C2N4O4Se3 (C2/c) was studied in PBE0, where its computed Eg (direct) equals 2.771 eV.